Simulation summary

At the optB86b-vdW level, CsAcSe2 (P6_3/mmc, #194) (ε_biax = +0.8% in the (11-20) plane) shows an energy relative to the unstrained cell of 0.814 meV/atom and a mean in-plane stress, positive in tension of 0.451 GPa.
At the DFT (r2SCAN) level, Cd2Hg2ZnSe5 (Cm) (-0.75% biaxial strain in the (001) plane) shows an energy relative to the unstrained cell of 0.588 meV/atom and a mean in-plane stress, positive in tension of -0.453 GPa.
At the mBEEF level, AgNO3 (R-3c, #167) (+1.5% [0001]/[11-20] shear strain) shows an energy relative to the unstrained cell of 0.072 meV/atom and a shear stress of 0.116 GPa.
At the PET-MAD-S 1.6+D3(BJ) (machine-learned potential) level, GaAlAsSb (Pmc21) (+1% biaxial strain in the (100) plane, other dimensions held) shows an energy relative to the unstrained cell of 2.374 meV/atom and a mean in-plane stress, positive in tension of 1.448 GPa.
According to DFT (r2SCAN), Sc2Se3 (Pnma) (+4.5% biaxial strain in the (001) plane) has an energy relative to the unstrained cell of 32.74 meV/atom and a mean in-plane stress, positive in tension of 4.941 GPa.
At the r2SCAN+rVV10 level, AgHSe (Aem2, #39) (ε_biax = +1% in the (100) plane) shows an energy relative to the unstrained cell of 0.361 meV/atom and a mean in-plane stress, positive in tension of 0.280 GPa.
According to r2SCAN+D4, CsCaP (P4/nmm) (+1% biaxial strain in the (001) plane) has an energy relative to the unstrained cell of 1.002 meV/atom and a mean in-plane stress, positive in tension of 0.460 GPa.
According to SCAN+rVV10, Cs2MgI2Cl2 (I4/mmm, #139) (-2.25% uniaxial strain parallel to [100]) has an energy relative to the unstrained cell of 1.421 meV/atom and a uniaxial stress, positive in tension of -0.536 GPa.
At the DFT (PBEsol) level, Al4NP2Sb (P-4m2) (-0.8% biaxial strain in the (110) plane) shows an energy relative to the unstrained cell of 1.095 meV/atom and a mean in-plane stress, positive in tension of -1.181 GPa.
At the DFT (LDA) level, CsRb2MgBr5 (Immm, #71) (ε_biax = -0.75% in the (100) plane) shows an energy relative to the unstrained cell of 0.599 meV/atom and a mean in-plane stress, positive in tension of -0.379 GPa.
According to hybrid DFT (HSE06), TaAu (P4/nmm, #129) (-2.4% uniaxial strain parallel to [100]) (remark: doubtful) has an energy relative to the unstrained cell of 7.239 meV/atom.
According to SevenNet-0 (machine-learned potential), Mn2FeAl3 (P4/mmm, #123) (+4.5% [001]/[110] shear strain) has an energy relative to the unstrained cell of 8.152 meV/atom and a shear stress of 4.709 GPa.